transition-state theory on PBEsol with r2SCAN+rVV10's prefactor gives one adsorbed Ta atom on an Cu(110) substrate (remark: the same calculation in r2SCAN+rVV10 missed its lab check on barriers; the adatom is metastable, as it's lower once it enters or rearranges the surface) a hopping rate per path in the second easiest direction at 25 °C of 5.5e-29 s⁻¹, a hopping rate per path in the second easiest direction at 100 °C of 8.7e-21 s⁻¹, a hopping rate per path in the second easiest direction at 250 °C of 1.9e-11 s⁻¹ and a hopping rate per path in the second easiest direction at 400 °C of 2.9e-06 s⁻¹.